DFT results

Ba-doped SrTiO3 perovskite (4 Ba replacing Sr per 8 f.u.), one quasi-random cell, (001) film clamped to the lattice of SrRuO3, space group P42mc by LDA (remark: not checked against measurements; for one orientation of the dopants) → energy of the strained cell relative to the stress-free cell 7.3 meV per formula unit, avg. in-plane stress (tensile +, compressive −) -2.7 GPa, externally imposed biaxial lattice strain (tension taken as positive) -0.94 %
rutile TiO2, (110) film clamped to the lattice of SnO2, space group Ima2 by GGA-PBEsol (remark: not checked against measurements) → energy of the strained cell relative to the stress-free cell 284.5 meV per formula unit, avg. in-plane stress (tensile +, compressive −) 17.0 GPa, in-plane film strain due to the basal lattice mismatch (positive if tensile) 3.83 %, in-plane lattice-mismatch strain via c (negative if compressive) 9.26 %
rutile cell of 8 TiO2 formula units in which germanium replaces 1 of the titanium atoms, (001) film at -2% biaxial strain, space group C2/m by r2SCAN+rVV10 (remark: not checked against measurements) → energy of the strained cell relative to the stress-free cell 30.1 meV per formula unit, avg. in-plane stress (tensile +, compressive −) -8.3 GPa
oxygen-deficient Al-doped rutile TiO2 (2 Ti-site Al and 1 O vacancy in 16 f.u.), lowest arrangement found, (100) film at 0% biaxial strain, space group Fmm2 by LDA (remark: not checked against measurements; functionals give different space groups) → energy of the strained cell relative to the stress-free cell 0.0 meV per formula unit, avg. in-plane stress (tensile +, compressive −) 0.0 GPa
TiO2 in its anatase form, (101) film at +1% biaxial strain, space group C2/m by GGA-PBEsol (remark: not checked against measurements) → energy of the strained cell relative to the stress-free cell 5.9 meV per formula unit, avg. in-plane stress (tensile +, compressive −) 2.7 GPa
oxygen-deficient Sc-doped rutile TiO2 (2 Ti-site Sc and 1 O vacancy in 8 f.u.), lowest arrangement found, (110) film clamped to the lattice of MoO2, space group Cm by LDA (remark: not checked against measurements; for one orientation of the dopants) → energy of the strained cell relative to the stress-free cell 279.2 meV per formula unit, avg. in-plane stress (tensile +, compressive −) -3.1 GPa, in-plane film strain due to the basal lattice mismatch (positive if tensile) 4.75 %, in-plane lattice-mismatch strain via c (negative if compressive) -8.77 %
TiO2 in the anatase structure with Ti-site substitution of 1 Zr per 8 f.u., (101) film at 0% biaxial strain, space group P-42m by GGA-PBEsol (remark: not checked against measurements) → energy of the strained cell relative to the stress-free cell 0.0 meV per formula unit, avg. in-plane stress (tensile +, compressive −) 0.0 GPa
oxygen-deficient La-doped rutile TiO2 (2 Ti-site La and 1 O vacancy in 8 f.u.), lowest arrangement found, (101) film clamped to the lattice of SnO2, space group P1 by LDA (remark: not checked against measurements; the rutile cell is probably only metastable; the rutile cell is partly reconstructed; for one orientation of the dopants) → energy of the strained cell relative to the stress-free cell 42.4 meV per formula unit, avg. in-plane stress (tensile +, compressive −) -4.9 GPa, in-plane film strain due to the basal lattice mismatch (positive if tensile) -4.77 %, in-plane lattice-mismatch strain via c (negative if compressive) 5.28 %
rock-salt MgO with 4 Be for Mg in 16 formula units, one quasi-random cell, (111) film at +1% biaxial strain, space group P1 by r2SCAN+rVV10 (remark: not checked against measurements; for one orientation of the dopants) → energy of the strained cell relative to the stress-free cell 3.7 meV per formula unit, avg. in-plane stress (tensile +, compressive −) 3.3 GPa
Hf-doped SrTiO3 perovskite (1 Hf replacing Ti per 4 f.u.), (110) film at 0% biaxial strain, space group P1 by GGA-PBEsol (remark: not checked against measurements; for one orientation of the dopants) → energy of the strained cell relative to the stress-free cell 2.7 meV per formula unit, avg. in-plane stress (tensile +, compressive −) -0.7 GPa
rutile TiO2 with 1 Si for Ti in 8 formula units, (110) film clamped to the lattice of SnO2, space group P1 by r2SCAN+rVV10 (remark: not checked against measurements; for one orientation of the dopants) → energy of the strained cell relative to the stress-free cell 321.1 meV per formula unit, avg. in-plane stress (tensile +, compressive −) 13.1 GPa, in-plane film strain due to the basal lattice mismatch (positive if tensile) 4.58 %, in-plane lattice-mismatch strain via c (negative if compressive) 9.58 %
SrTiO3 perovskite, (001) film at 0% biaxial strain, space group P1 by LDA (remark: not checked against measurements; its symmetry isn't settled) → energy of the strained cell relative to the stress-free cell 0.9 meV per formula unit, avg. in-plane stress (tensile +, compressive −) 0.8 GPa